compound & space group & theory & mean electron mass [electron masses] \\
\hline
Au$_{3}$Al$_{2}$GaSe$_{6}$ & C2/m & WC & 0.13 \\